Computed values

Formula  Symmetry  Case  Theory  Remark  Result  experimental value
Pm4HgSe3  I4/mmm, no. 139  -  r2SCAN+rVV10  -  ΔEf -1.77 eV/atom  -
HfTe2  Fd-3m, no. 227  (100) face  r²SCAN  -  non-dissociative H2 adsorption energy with the r2SCAN functional -0.20 eV  -
BaCaVO(PO4)2  P2_1/c, no. 14  -  r2SCAN+U  the magnetic order is undecided  magnetic moment per atom 0.07 Bohr magnetons per atom  -
Sr5Bi2O2  P4/mmm  (211) surface  r²SCAN  -  specific surface energy 0.68 J m⁻²  -
Hf3C2N  P-3m1, no. 164  (10-13) face  r2SCAN+rVV10  -  work function Φ 3.50 eV  -
ordered Zr0.75Ti0.25Fe2  R3m, no. 160  -  r²SCAN  -  magnetic moment per atom 1.17 Bohr magnetons per atom  -
2H-InSe  P6_3/mmc, no. 194  C at an interstitial site  r2SCAN+rVV10, against HSE06's band edges  -  donor energy level below the bottom of the conduction band 1.06 eV; acceptor level position above Ev 0.62 eV; ionisation energy of the defect's deepest level with respect to the closer band edge 0.59 eV  -
GaGeO3  P-31m, no. 162  Zn substituting for Ga  the study of a defect in DD-RSH-CAM (with r2SCAN's lattice and size correction)  -  EC − ED (DD-RSH-CAM) 4.07 eV; defect acceptor level above the VBM (DD-RSH-CAM) 1.36 eV; deepest defect level from the nearest band edge (DD-RSH-CAM) 1.36 eV  -
LuPdGa2  Cmcm, no. 63  (010) face  RPBE  -  hydrogen adsorption energy calculated with the RPBE functional 0.04 eV; sulfur adsorption energy calculated with the RPBE functional -1.86 eV; RPBE adsorption energy of H relative to that of S 1.90 eV  -
MnP-type RhSi  -  (011) face  r²SCAN  -  specific surface energy 1.58 J m⁻²  -
Zr10In3Sb3  P-62m, no. 189  -  r²SCAN  -  elongation of the equilibrium crystal habit 1; flatness of the crystal's equilibrium form 1.05; area fraction of the dominant facet family in the Wulff shape 32.7 %; ⟨γ⟩_Wulff 1.55 J m⁻²; formation energy of a 5 nm nanoparticle -0.335 eV/atom; equilibrium crystal shape (ECS) sphericity Ψ 0.97  -
SrAg8In4  I4/mmm, no. 139  (100) face  r²SCAN  -  non-dissociative H2 adsorption energy with the r2SCAN functional -0.09 eV  -
SrCrO4  P21/c  -  r²SCAN  -  density 3.94 g/cm³; E_compound − E_competing phases -164 meV per atom; E_coh 5.33 eV/atom  density 3.89 g/cm³ (288 to 298 K)
Cu2HgSiTeS3  Cm, no. 8  (001) face  r²SCAN  -  specific surface energy 0.30 J m⁻²  -
RbCaVO4  P21/m  -  HSE  -  calculated lowest direct bandgap 5.68 eV  -
Ti5TaC3  C2/m, no. 12  -  the RPA on formation and cohesion (on r2SCAN's orbitals)  from hcp Ti  formation energy from exact exchange plus RPA correlation (EXX+RPA) -0.67 eV/atom  -